DFT results

r²SCAN+rVV10 run on Y2ZrSb2 (001) surface (I4/mmm, #139) finished: electron work function = 4.03 eV